Compound; Space group; Case; Theory; Remark; Energy of substitution [eV]
1T-SiTe2; -; Re(Si) defect, substituted fraction x = 1/9; rev-vdW-DF2; doubtful: it relaxed to a cell whose proportions differ from the given one's by over 8%; 0.12
Sn2GeSi; P-6m2; Sb substituting for Si, 1 in 8; PBEsol; doubtful; 0.29
trigonal Zr2S; No. 164; Te(S) defect, substituted fraction x = 1/9; HSE06; -; 3.08
orthorhombic LaPt4Zn; No. 65; Mg(Zn) defect, substituted fraction x = 1/6; r2SCAN+SOC; doubtful: it includes the strain energy of another functional's geometry; -0.28
TiPtSe4; -; In(Ti) defect in a sheet, substituted fraction x = 1/6; PET-OMAD-S (machine-learned potential); -; 2.93
Cd5ZnSe5Te; P1; As substituting for Se (site 2 of 5), 1 in 10; PET-MAD-S 1.6 (machine-learned potential); -; 1.85
orthorhombic Y2CoNi3As4; No. 21; Sb(As) defect (site 3 of 3), substituted fraction x = 1/12; PBEsol; doubtful: it relaxed to a cell whose proportions differ from the given one's by over 8%; 0.57
cubic YPtAuIn; No. 216; Li(Au) defect, substituted fraction x = 1/8; PBEsol; -; 0.01